Calculations on the C_O–C_O pair in α-Al2O3 (R-3c) (charge +1, C1 symmetry, local vibrational mode: the only one, mainly a stretch of C-C) with r2SCAN meta-GGA (remark: its lab check passed, but had no case like this) yield an ω_harm of 1529 1/cm and a harmonic frequency with both ¹²C atoms of the defect replaced by ¹³C of 1469 1/cm.

Calculations on a Ga atom (bonded to 4 O; 3.80 Å from the defect) at interstitial H (charge -1; as H on metal; nearest metals In at 1.7 Å, Ga at 2.6 Å, In at 2.7 Å, Ga at 2.8 Å and Zn at 2.8 Å) in amorphous phase of In-Ga-Zn-O with 1:4:1 cation stoichiometry with LAK on r2SCAN geometries (remark: such values missed their lab check; a learned potential made the glass; usually not the lowest form at this charge) yield a ⁷¹Ga quadrupolar coupling constant C_Q of -12.5 MHz.

With DD-RSH-CAM, we obtain for Ag on Be's site in alpha-BeO a minimum Ag–O interatomic distance in charge state +3 of 1.92 Å, a displacement of Ag from the lattice site in charge state +3 of 0.17 Å, a minimum Ag–O interatomic distance in charge state +2 of 1.95 Å, a displacement of Ag from the lattice site in charge state +2 of 0.20 Å, a minimum Ag–O interatomic distance in charge state +1 of 1.94 Å and a displacement of Ag from the lattice site in charge state +1 of 0.21 Å.

Calculations on a Zn atom (bonded to 4 O; to 5 O without the defect; 2.59 Å from the defect) at an O vacancy (charge 0; the missing O was bonded to 2 In, 1 Ga and 1 Zn; nearest metals Ga at 1.4 Å, In at 2.0 Å, In at 2.2 Å, Zn at 2.6 Å and Ga at 3.2 Å) in amorphous phase of In-Ga-Zn-O with 3:1:1 cation stoichiometry with r2SCAN meta-GGA (remark: such values missed their lab check; a learned potential made the glass; it may ionize in a larger cell) yield a ⁶⁷Zn quadrupole coupling C_Q (eQV_zz/h) of -27.5 MHz and a quadrupolar asymmetry of 0.48.

With ωB97M-V//ωB97X-D3(BJ), we obtain for the gas-phase dissociative ionization e⁻ + MgCp(SiMe3) → MgCp⁺ + SiMe3 + 2 e⁻ (remark: not checked against measurements) a thermochemical threshold E_th(0 K) of 9.03 eV.

Calculations on the reaction NH2* + H2O → OH* + NH3 (surface group's replacement) on amorphous Si2N2O with 1.7 NH2, 3.4 OH and 3.4 NH per nm² (periodic cell with a 1.18 nm² cross section) with transition-state theory on r2SCAN+rVV10 (remark: not checked against measurements; its edge-sharing tetrahedra may be unusually reactive; one patch of a glass that a learned potential made) yield a base-10 logarithm of the forward reaction rate constant (s⁻¹) from the adsorbed complex at 400 °C of 4.1.

With PBE0-D3(BJ)/SMD//B3LYP-D4, we obtain for the attack of H3PO4 on Sn(CH3)2(OH)-OSn(OH)2CH3 (a cluster representing a tin-oxo resist) that breaks the Sn–O bond in water (1 M etchant, 3 more waters treated explicitly, bond from the metal to the incoming group forms first) (remark: this method missed its lab check; the change with temperature is unreliable; rough, as its top isn't a saddle; the metal has fewer neighbors than in many solids, so may react far more easily than its film; the metal may hold too few waters; ωB97M-V's barriers on metals are below measured ones; forms with a further bridge, which can be much lower, were left out) a decadic logarithm of the Eyring–Polanyi rate per bond in s⁻¹ at 80 °C with etchant at 1 mol dm⁻³ of 8.4 and a decadic logarithm of the Eyring–Polanyi rate per bond in s⁻¹ at 160 °C with etchant at 1 mol dm⁻³ of 9.5.

With r2SCAN-D4//rev-vdW-DF2, we obtain for solid C10H24B2N4 (SMILES CN(C)B(C#CB(N(C)C)N(C)C)N(C)C) (P-1 molecular crystal with 4 formula units in the primitive unit cell) (remark: the same calculation in rev-vdW-DF2 missed its lab check on differences between like compounds) an electronic sublimation energy (no vibrational corrections) of 114.4 kJ mol⁻¹, a ΔH_subl at 298 K (est., static energy less 2RT) of 109.5 kJ mol⁻¹ and a D4 dispersion correction to the static sublimation energy of 69.3 kJ mol⁻¹.

Calculations on Cr on Al's site at the threading mixed (a+c) dislocation in AlN (P63mc) (Burgers vector 1/3⟨11-23⟩, line along [0001], glide plane (1-100), lowest core structure found, one defect per 10.0 Å of line) with HSE06 on r2SCAN geometries (remark: not checked against measurements) yield a thermodynamically stable defect charge state at the core, midgap Fermi level of 0.00 e, a lowest-formation-energy charge state in the bulk crystal, E_F at midgap of 0.00 e, a Fermi level above the bulk VBM at which the defect at the core changes between charge states +1 and 0 of 1.77 eV, a Fermi level above the bulk VBM at which the defect at the core changes between charge states 0 and -1 of 3.27 eV, a bulk defect level (+2/+1) above E_v of 0.12 eV and a bulk defect level (+1/0) above E_v of 2.47 eV.

Calculations on the second intermediate in the aqueous cleavage of the Ti-O bond of Ti(OH)3-OTi(OH)3 (a cluster model of TiO2) by oxalic acid (3 further explicit waters, etchant at 1 mol/L, a path on which the metal first binds the new group; at this point: with the bond whole and a new group other than water on the metal) with B3LYP-D4/C-PCM yield an internuclear distance of the scissile Ti–O bond to the leaving group of 1.861 Å.

With PW6B95-D3(BJ)//ωB97X-D3(BJ), we obtain for the reactant complex of the gas-phase abstraction Ir(Me-amd)(CO)2 + CH3 → Ir(CH3NC(CH2)NCH3)(CO)2 + CH4 (doublet; Me-amd: N,N'-dimethylacetamidinate) (remark: not checked against measurements) a relative enthalpy at 298 K (vs. separated reactants) of -6.4 kJ mol⁻¹.

Calculations on the Mg_Hf–W_Hf pair in ordered Hf0.5Zr0.5O2 (Pc) (polar orthorhombic phase, Hf and Zr in alternate (001) planes, charge +1, spin 1/2, about C1 symmetry, nucleus: Hf with 7 O at 2.02 to 2.28 Å, 2.28 Å from the atom with the most spin) with r2SCAN on HSE06 geometries (remark: the isotropic part lacks core polarization) yield a ¹⁷⁷Hf Fermi contact hyperfine interaction of -15.3 MHz and an axial part (A∥ − A_iso)/2 of the ¹⁷⁷Hf hyperfine tensor of -0.86 MHz.